{"compound": "AsSe3S2F", "space_group": "P1", "method": "BEEF-vdW", "remark": "doubtful: it relaxed to a cell whose proportions differ from the given one's by over 8%", "hole mass (harmonic mean over directions) [m_e]": 0.758, "energy of mixing from AsS5F and AsSe5F in the P1 structure [meV/atom]": 8.405}